| compound | space group | functional | result |
|---|---|---|---|
| tetragonal Ba2YTaO6 (barium yttrium tantalate) | P4/mmm | MACE-MPA-0 (machine-learned potential) | cell volume per atom 15.8 A^3/atom |
| L12 HfPt3 | Pm-3m | r2SCAN+SOC | computed E_gap 0.00 eV |